First-principles data

gaseous CuH, name: copper monohydride; ωB97M-V//ωB97X-D3(BJ); contribution of copper 4s atomic orbitals to the molecular orbital holding the excess electron in the relaxed anion: 47 %; contribution of hydrogen 1s atomic orbitals to the molecular orbital holding the excess electron in the relaxed anion: 23 %; weight of the relaxed anion's excess-electron orbital outside the span of the occupied free-atom shells: 27 %; RMS orbital radius of the additional electron in the relaxed negative ion: 2.6 Å
gaseous Cu(NH3), name: amminecopper; ωB97M-V//ωB97X-D3(BJ) (remark: the ion is at best metastable); contribution of copper 4s atomic orbitals to the molecular orbital holding the excess electron in the relaxed anion: 80 %; contribution of copper 3d atomic orbitals to the molecular orbital holding the excess electron in the relaxed anion: 5 %; contribution of nitrogen 2s atomic orbitals to the molecular orbital holding the excess electron in the relaxed anion: 4 %; weight of the relaxed anion's excess-electron orbital outside the span of the occupied free-atom shells: 7 %; RMS orbital radius of the additional electron in the relaxed negative ion: 2.9 Å